Crystal & Space group & Functional & Result \\
\hline
YPt$_{6}$Ga$_{4}$ & P$\bar{6}$m2 & r²SCAN & Y 4d orbital occupancy per atom 1.9; centroid of the occupied Y 4d PDOS (E$_{F}$ = 0) -3.04 eV; Pt 5d orbital occupancy per atom 9.0; centroid of the occupied Pt 5d PDOS (E$_{F}$ = 0) -3.61 eV; Ga 4s orbital occupancy per atom 1.2; centroid of the occupied Ga 4s PDOS (E$_{F}$ = 0) -7.48 eV \\
Ba2ZrIrO6 & Fm-3m & r²SCAN & Ba 5p orbital occupancy per atom 5.9; centroid of the occupied Ba 5p PDOS (E$_{F}$ = 0) -12.03 eV; Zr 4d orbital occupancy per atom 1.9; centroid of the occupied Zr 4d PDOS (E$_{F}$ = 0) -4.48 eV; Ir 5d orbital occupancy per atom 6.7; centroid of the occupied Ir 5d PDOS (E$_{F}$ = 0) -3.59 eV \\
C$_{10}$H$_{9}$BrN$_{2}$O$_{3}$ & P$\bar{1}$ & r2SCAN+rVV10 & N 2p orbital occupancy per atom 3.1; occupied N 2p band centre relative to the VBM -5.71 eV; Br 4p orbital occupancy per atom 5.0; occupied Br 4p band centre relative to the VBM -2.59 eV \\
KYCuSe$_{3}$ & P2$_{1}$/m & r2SCAN+rVV10 & K 3p orbital occupancy per atom 6.0; centroid of the occupied K 3p PDOS (E$_{F}$ = 0) -13.22 eV; Y 4d orbital occupancy per atom 1.8; Cu 3d orbital occupancy per atom 9.6; centroid of the occupied Cu 3d PDOS (E$_{F}$ = 0) -2.45 eV; Se 4p orbital occupancy per atom 4.8 \\
BaOsGa$_{3}$ & Pm$\bar{3}$m & r²SCAN & Ba 5p orbital occupancy per atom 5.9; centroid of the occupied Ba 5p PDOS (E$_{F}$ = 0) -14.29 eV; Os 5d orbital occupancy per atom 7.2; centroid of the occupied Os 5d PDOS (E$_{F}$ = 0) -3.37 eV; Ga 4s orbital occupancy per atom 1.3; centroid of the occupied Ga 4s PDOS (E$_{F}$ = 0) -6.79 eV \\
CrNi2Rh & Pmm2 & r²SCAN & Cr 3d orbital occupancy per atom 5.0; centroid of the occupied Cr 3d PDOS (E$_{F}$ = 0) -2.32 eV; Ni 3d orbital occupancy per atom 8.8; centroid of the occupied Ni 3d PDOS (E$_{F}$ = 0) -1.90 eV; Rh 4d orbital occupancy per atom 8.3; centroid of the occupied Rh 4d PDOS (E$_{F}$ = 0) -3.11 eV \\
La$_{5}$AlGe$_{2}$ & I4/mcm & r²SCAN & Ge 4s orbital occupancy per atom 1.3; centroid of the occupied Ge 4s PDOS (E$_{F}$ = 0) -8.04 eV; Ge 4p orbital occupancy per atom 2.8; centroid of the occupied Ge 4p PDOS (E$_{F}$ = 0) -1.99 eV \\
AgPdGaO$_{4}$ & Imma & r²SCAN & Ag 4d orbital occupancy per atom 9.7; occupied Ag 4d band centre relative to the VBM -1.92 eV; Pd 4d orbital occupancy per atom 8.0; occupied Pd 4d band centre relative to the VBM -4.09 eV; Ga 4s orbital occupancy per atom 0.5; occupied Ga 4s band centre relative to the VBM -6.38 eV \\
Na2UCl6 & P42/mnm & r2SCAN+U & U 6d orbital occupancy per atom 2.1; U 5f orbital occupancy per atom 2.7; occupied U 5f band centre relative to the VBM -0.77 eV; Cl 3p orbital occupancy per atom 5.4; occupied Cl 3p band centre relative to the VBM -2.34 eV \\
Cs$_{3}$TiCl$_{7}$ & P4/mbm & r2SCAN+rVV10 & Cs 5p orbital occupancy per atom 6.0; occupied Cs 5p band centre relative to the VBM -6.28 eV; Ti 3d orbital occupancy per atom 2.4; Cl 3p orbital occupancy per atom 5.5; occupied Cl 3p band centre relative to the VBM -1.68 eV \\
C$_{12}$H$_{18}$F$_{4}$O$_{6}$ & P2$_{1}$2$_{1}$2 & r2SCAN+rVV10 & F 2p orbital occupancy per atom 5.3; occupied F 2p band centre relative to the VBM -4.48 eV \\
BaAgFeF$_{7}$ & Cc & r2SCAN+U & Ag 4d orbital occupancy per atom 9.3; occupied Ag 4d band centre relative to the VBM -2.12 eV; Ba 5p orbital occupancy per atom 6.0; occupied Ba 5p band centre relative to the VBM -9.87 eV; Fe 3d orbital occupancy per atom 5.5; occupied Fe 3d band centre relative to the VBM -5.97 eV \\
Sc$_{3}$Fe$_{4}$Si$_{4}$ & Immm & r²SCAN & Sc 3d orbital occupancy per atom 2.0; centroid of the occupied Sc 3d PDOS (E$_{F}$ = 0) -2.17 eV; Fe 3d orbital occupancy per atom 6.8; centroid of the occupied Fe 3d PDOS (E$_{F}$ = 0) -2.56 eV; Si 3p orbital occupancy per atom 3.3; centroid of the occupied Si 3p PDOS (E$_{F}$ = 0) -3.26 eV \\
KTl$_{3}$Th$_{2}$Te$_{6}$ & C2/m & r2SCAN+rVV10 & K 3p orbital occupancy per atom 6.0; occupied K 3p band centre relative to the VBM -13.64 eV; Tl 6s orbital occupancy per atom 1.9; occupied Tl 6s band centre relative to the VBM -4.91 eV; Tl 6p orbital occupancy per atom 1.0; Th 6d orbital occupancy per atom 2.4 \\
Hf6CO & C2/m & r²SCAN & Hf 5d orbital occupancy per atom 2.9; centroid of the occupied Hf 5d PDOS (E$_{F}$ = 0) -1.90 eV; C 2p orbital occupancy per atom 3.3; centroid of the occupied C 2p PDOS (E$_{F}$ = 0) -3.81 eV; O 2p orbital occupancy per atom 4.8; centroid of the occupied O 2p PDOS (E$_{F}$ = 0) -7.57 eV \\
Rb$_{3}$Ti$_{2}$Cl$_{9}$ & Cmc2$_{1}$ & r2SCAN+U+rVV10 & Rb 4p orbital occupancy per atom 6.0; occupied Rb 4p band centre relative to the VBM -10.39 eV; Ti 3d orbital occupancy per atom 2.4; Cl 3p orbital occupancy per atom 5.5; occupied Cl 3p band centre relative to the VBM -3.28 eV \\
Mg$_{2}$Ga$_{4}$Ge & I4/mmm & r²SCAN & Ga 4s orbital occupancy per atom 1.2; centroid of the occupied Ga 4s PDOS (E$_{F}$ = 0) -6.62 eV; Ga 4p orbital occupancy per atom 2.4; centroid of the occupied Ga 4p PDOS (E$_{F}$ = 0) -3.62 eV; Ge 4s orbital occupancy per atom 1.5; centroid of the occupied Ge 4s PDOS (E$_{F}$ = 0) -8.52 eV \\
Ca2Pt3Ga5 & Ibam & r²SCAN & Pt 5d orbital occupancy per atom 9.0; centroid of the occupied Pt 5d PDOS (E$_{F}$ = 0) -3.74 eV; Ga 4s orbital occupancy per atom 1.2; centroid of the occupied Ga 4s PDOS (E$_{F}$ = 0) -6.67 eV; Ga 4p orbital occupancy per atom 2.4; centroid of the occupied Ga 4p PDOS (E$_{F}$ = 0) -3.37 eV \\
ZrMnSi & P$\bar{6}$2m & r²SCAN & Zr 4d orbital occupancy per atom 3.2; centroid of the occupied Zr 4d PDOS (E$_{F}$ = 0) -2.11 eV; Mn 3d orbital occupancy per atom 5.7; centroid of the occupied Mn 3d PDOS (E$_{F}$ = 0) -2.50 eV; Si 3p orbital occupancy per atom 3.2; centroid of the occupied Si 3p PDOS (E$_{F}$ = 0) -3.07 eV \\
FeNi$_{12}$As$_{3}$ & P4/mmm & r²SCAN & As 4p orbital occupancy per atom 3.8; centroid of the occupied As 4p PDOS (E$_{F}$ = 0) -5.78 eV \\
Pt$_{3}$In$_{2}$Sn & Cmcm & r²SCAN & Pt 5d orbital occupancy per atom 9.0; centroid of the occupied Pt 5d PDOS (E$_{F}$ = 0) -3.44 eV; In 5s orbital occupancy per atom 1.2; centroid of the occupied In 5s PDOS (E$_{F}$ = 0) -5.69 eV; In 5p orbital occupancy per atom 1.9; centroid of the occupied In 5p PDOS (E$_{F}$ = 0) -3.72 eV \\
Li$_{2}$Ti$_{2}$RhIrGa$_{2}$ & P$\bar{4}$m2 & r²SCAN & Ga 4s orbital occupancy per atom 1.2; centroid of the occupied Ga 4s PDOS (E$_{F}$ = 0) -6.90 eV; Ga 4p orbital occupancy per atom 2.7; centroid of the occupied Ga 4p PDOS (E$_{F}$ = 0) -2.70 eV \\
Ba3Y2OsO9 & P-3m1 & r²SCAN & O 2p orbital occupancy per atom 5.0; centroid of the occupied O 2p PDOS (E$_{F}$ = 0) -2.87 eV \\
Ag$_{6}$Te$_{2}$Se & C2/m & r²SCAN & Ag 4d orbital occupancy per atom 9.9; centroid of the occupied Ag 4d PDOS (E$_{F}$ = 0) -4.44 eV; Te 5s orbital occupancy per atom 1.8; centroid of the occupied Te 5s PDOS (E$_{F}$ = 0) -11.90 eV; Te 5p orbital occupancy per atom 4.8; centroid of the occupied Te 5p PDOS (E$_{F}$ = 0) -3.33 eV \\